Simulation summary

* La2Mo2O9 (P1): r2SCAN compression modulus 85 GPa